First-principles data

crystal  space group  system  theory  remark  result
tetragonal CdHg2ZnTe4  P-42m  In_Zn center, on 1 of 4 sublattice sites  MACE-MPA-0 (machine-learned potential)  -  ΔE_sub 0.47 eV
Mg6PtAg2  P-3m1  (10-11) surface, 14.7 Å film  WC  -  density of states within about 0.2 eV of the Fermi energy 0.397 states/eV per atom
CaCo6As4  P-6m2  Fe substituting for Co (11-fold site), 1 in 18  r²SCAN  -  density of states within about 0.4 eV of the Fermi energy 0.518 states/eV per atom; DOS spin polarization near EF -6.37 %; total spin magnetic moment of the cell 17.94 Bohr magnetons; maximum site-projected spin moment 2.643 Bohr magnetons
monoclinic Mg2AgInSe4(010) slab  Cm  4.3 Å thick film  BLYP  -  ionization potential 5.34 eV
orthorhombic Mg4La2RhAg  Amm2  neutral V_Mg center (next to 2 Ag, 5 La, 4 Mg and 1 Rh), vs. pure elements, 32 atoms/cell  PBEsol  -  defect formation energy 1.63 eV
Na2Tl3Br5  -  (100) slab, thickness: approx. 13 Å, indexing: ordered cell, substitution: Ag for outermost Tl  HSE12+SOC  -  electron affinity 3.54 eV
tetragonal TiTa2NbC4  I-4m2  -  mBEEF  doubtful: it includes the strain energy of another functional's geometry  formation energy -0.71 eV/atom
CaPdIn2  -  (001) slab, approx. thickness 8 Å, Al instead of the outermost In  vdW-DF-cx  -  computed electronic band gap 0.00 eV
tetragonal LaYPd6  P4/mmm  Ta_Y center, on 1 of 4 sublattice sites  r²SCAN  -  density of states within about 0.4 eV of the Fermi energy 0.247 states/eV per atom
HfZrMoIr  F-43m  neutral Mo-on-Hf antisite, 32-atom cell, from the pure elements  r2SCAN+SOC  doubtful: it includes the strain energy of another functional's geometry  defect formation energy 0.75 eV
Ca2TiNi3As4  C222  Sn substituting for As (site 2 of 3), 1 in 12  PBEsol  -  ΔE_sub 0.83 eV
hexagonal Sc4CuC2Sb  P-6m2  As_Sb center, on 1 of 4 sublattice sites  HISS  -  density of states within about 0.4 eV of the Fermi energy 0.416 states/eV per atom